Calculated properties

Calculations on one impact of a neutral 50 eV Xe atom on Cl-terminated Si(100)-(2×1) (one Cl per dimer atom) (incident along the normal, aimed at a point 0.1 Å from the highest Si atom, on a line that passes 0.75 Å from Cl 1.9 Å above the top and 0.10 Å from Si at the top, slab at 0 K) with r2SCAN molecular dynamics (remark: not checked against measurements; one trajectory, not a mean) yield a kinetic energy E$_{k}$ of Xe after scattering from the surface of 1.45 eV, a fraction of incident energy retained by the reflected Xe of 2.9 %, an outgoing angle of the reflected xenon atom with respect to the surface normal of 11 degrees and a change in flight direction of the Xe projectile on reflection of 169 degrees.
Calculations on one impact of a neutral 25 eV Xe atom on non-crystalline SiO$_{2}$ with Si-CH$_{3}$ groups at 4.1 per nm² (incident along the normal, aimed at a point 0.1 Å from the highest Si atom, on a line that passes 1.28 Å from H 1.7 Å above the top and 1.40 Å from C 0.8 Å above the top, slab at 0 K) with r2SCAN molecular dynamics (remark: not checked against measurements; the total energy wasn't well conserved; one trajectory, not a mean; a learned potential made the glass) yield a kinetic energy E$_{k}$ of Xe after scattering from the surface of 1.54 eV and a fraction of incident energy retained by the reflected Xe of 6.1 %.